Computed values

gas-phase dissociative ionization e⁻ + ScCl3(NHMe2) → ScCl2(NHMe2)⁺ + Cl + 2 e⁻ by B2GP-PLYP-D3(BJ)//ωB97X-D3(BJ) (remark: not checked against measurements) → thermochemical threshold at 0 K 11.37 eV
gas-phase electron-impact dissociative ionization FeCl2(CO)3 + e⁻ → CO⁺ + FeCl2(CO)2 + 2e⁻ by ωB97M-V//ωB97X-D3(BJ) (remark: not checked against measurements; a ground state's spin is unsure) → thermochemical threshold at 0 K 14.38 eV
gas-phase ion-pair formation e⁻ + AsCl2(OtBu) → AsCl(OtBu)⁺ + Cl⁻ + e⁻ by B2GP-PLYP-D3(BJ)//ωB97X-D3(BJ) (remark: not checked against measurements) → thermochemical threshold at 0 K 7.12 eV
reaction SnFCl(g) + e⁻ → SnF(g) + Cl⁻(g) by CCSD(T)//ωB97X-D3(BJ) (remark: not checked against measurements) → thermochemical threshold at 0 K 0.50 eV
electron-impact ion-pair formation of Ba⁺ and H⁻ from gas-phase BaH by PBE0-D3(BJ)//ωB97X-D3(BJ) (remark: not checked against measurements) → thermochemical threshold at 0 K 6.67 eV
gas-phase ion-pair formation e⁻ + OEt → HCHO⁺ + CH3⁻ + e⁻, parent molecule: ethoxyl radical by B2GP-PLYP-D3(BJ)//ωB97X-D3(BJ) (remark: not checked against measurements; a structure keeps a stray imaginary mode) → thermochemical threshold at 0 K 11.35 eV
appearance of H⁺ from gaseous SiH2(NiPr2) under electron impact (co-products: SiH(NiPr2) + 2 e⁻) by r2SCAN-D4//ωB97X-D3(BJ) (remark: not checked against measurements) → thermochemical threshold at 0 K 15.94 eV
the gas-phase ion-pair formation e⁻ + Ge(OH)3 → Ge(OH)2⁺ + OH⁻ + e⁻ by B2GP-PLYP-D3(BJ)//ωB97X-D3(BJ) (remark: not checked against measurements) → thermochemical threshold at 0 K 10.01 eV
the gas-phase dissociative electron attachment e⁻ + MgCpH → MgCp⁻ + H by B2GP-PLYP-D3(BJ)//ωB97X-D3(BJ) (remark: not checked against measurements) → thermochemical threshold at 0 K 2.00 eV
the gas-phase dissociative ionization e⁻ + YO → Y + O⁺ + 2 e⁻ by B2GP-PLYP-D3(BJ)//ωB97X-D3(BJ) (remark: not checked against measurements; an atom's spin-orbit lowering may be too small) → thermochemical threshold at 0 K 20.87 eV
dipolar dissociation (DD) channel e⁻ + SbH2Br → Br⁻ + [SbH2]⁺ + e⁻ (gas phase) by r2SCAN-D4//ωB97X-D3(BJ) (remark: not checked against measurements) → thermochemical threshold at 0 K 8.25 eV
H-loss channel forming MoF⁻ in DEA to gaseous MoHF by ωB97M-V//ωB97X-D3(BJ) (remark: not checked against measurements; a ground state's spin is unsure) → thermochemical threshold at 0 K 1.72 eV
the gas-phase dissociative ionization e⁻ + LaCl2(NEtMe) → LaCl2⁺ + NEtMe + 2 e⁻ by r2SCAN-D4//ωB97X-D3(BJ) (remark: not checked against measurements) → thermochemical threshold at 0 K 9.47 eV
gas-phase electron-impact dissociative ionization C3F3 + e⁻ → C2F⁺ + CF2 + 2e⁻, parent molecule: trifluoropropargyl radical by PBE0-D3(BJ)//ωB97X-D3(BJ) (remark: not checked against measurements) → thermochemical threshold at 0 K 15.51 eV
appearance of F⁺ from gaseous GeHF3 under electron impact (co-products: GeHF2 + 2 e⁻) by CCSD(T)//ωB97X-D3(BJ) (remark: not checked against measurements) → thermochemical threshold at 0 K 22.91 eV
the gas-phase dissociative electron attachment e⁻ + SnHI3 → SnHI2 + I⁻ by CCSD(T)//ωB97X-D3(BJ) (remark: not checked against measurements) → thermochemical threshold at 0 K -0.48 eV
reaction GeH2Cl2(g) + e⁻ → GeHCl2(g) + H⁻(g) by B2GP-PLYP-D3(BJ)//ωB97X-D3(BJ) (remark: not checked against measurements) → thermochemical threshold at 0 K 2.84 eV
the gas-phase dissociative electron attachment e⁻ + SiMe2I2 → SiMe2I + I⁻ by CCSD(T)//ωB97X-D3(BJ) (remark: not checked against measurements) → thermochemical threshold at 0 K 0.30 eV
the gas-phase dissociative electron attachment e⁻ + Ir(CO)3 → Ir(CO)2⁻ + CO by B2GP-PLYP-D3(BJ)//ωB97X-D3(BJ) (remark: not checked against measurements) → thermochemical threshold at 0 K -0.85 eV
gas-phase dissociative electron attachment e⁻ + Mo(NtBu)F2 → Mo(NtBu)F + F⁻ by r2SCAN-D4//ωB97X-D3(BJ) (remark: not checked against measurements) → thermochemical threshold at 0 K 2.10 eV
gas-phase ion-pair formation e⁻ + InMe2(nPr) → InMe(nPr)⁺ + CH3⁻ + e⁻ by r2SCAN-D4//ωB97X-D3(BJ) (remark: not checked against measurements) → thermochemical threshold at 0 K 8.25 eV
the gas-phase dissociative ionization e⁻ + SnEt2Cl2 → SnEtCl2 + C2H5⁺ + 2 e⁻ by ωB97M-V//ωB97X-D3(BJ) (remark: not checked against measurements) → thermochemical threshold at 0 K 10.70 eV
the gas-phase dissociative ionization e⁻ + ZnEt2 → ZnEt⁺ + C2H5 + 2 e⁻ by PBE0-D3(BJ)//ωB97X-D3(BJ) (remark: not checked against measurements) → thermochemical threshold at 0 K 9.64 eV
dissociative ionization of gas-phase TiOBr by electron impact to give TiBr⁺ + O + 2e⁻ by ωB97M-V//ωB97X-D3(BJ) (remark: not checked against measurements; unsure, as CCSD(T) disagrees) → thermochemical threshold at 0 K 13.81 eV
appearance of H⁺ from gaseous GeH(NH2) under electron impact (co-products: Ge(NH2) + 2 e⁻) by CCSD(T)//ωB97X-D3(BJ) (remark: not checked against measurements) → thermochemical threshold at 0 K 16.55 eV
the gas-phase dissociative ionization e⁻ + YBr2(NH2) → YBr2⁺ + NH2 + 2 e⁻ by r2SCAN-D4//ωB97X-D3(BJ) (remark: not checked against measurements) → thermochemical threshold at 0 K 10.69 eV
the gas-phase dissociative electron attachment e⁻ + CoF2(OH) → CoF(OH) + F⁻ by r2SCAN-D4//ωB97X-D3(BJ) (remark: not checked against measurements) → thermochemical threshold at 0 K 0.44 eV
O-loss channel forming IrH2⁻ in DEA to gaseous Ir(O)H2 by r2SCAN-D4//ωB97X-D3(BJ) (remark: not checked against measurements; a ground state's spin is unsure) → thermochemical threshold at 0 K 4.04 eV
gas-phase electron-impact dissociative ionization Pb(OH)3 + e⁻ → OH⁺ + Pb(OH)2 + 2e⁻ by B2GP-PLYP-D3(BJ)//ωB97X-D3(BJ) (remark: not checked against measurements) → thermochemical threshold at 0 K 13.73 eV
gas-phase dissociative electron attachment e⁻ + IrCp(PH3) → IrCp⁻ + PH3 by r2SCAN-D4//ωB97X-D3(BJ) (remark: not checked against measurements) → thermochemical threshold at 0 K 1.31 eV
the gas-phase dissociative electron attachment e⁻ + Hf(OMe)3(SMe) → Hf(OMe)2(SMe)⁻ + OCH3 by ωB97M-V//ωB97X-D3(BJ) (remark: not checked against measurements) → thermochemical threshold at 0 K 4.74 eV
S-loss channel forming GeS⁻ in DEA to gaseous GeS2 by CCSD(T)//ωB97X-D3(BJ) (remark: not checked against measurements) → thermochemical threshold at 0 K 2.02 eV